When the (010) surface of Sr2Ni2Sn2N [C2/m] (10.4 Å film) is calculated with DFT (r2SCAN), the surface energy σ is 1.03 J m⁻². We ran HSE12 on the (101) surface of AlZn₄La₅ [P4/mmm] (10.9 Å thin film) (remark: doubtful: it includes the strain energy of another functional's geometry) and found that its surface energy σ is 1.06 J m⁻².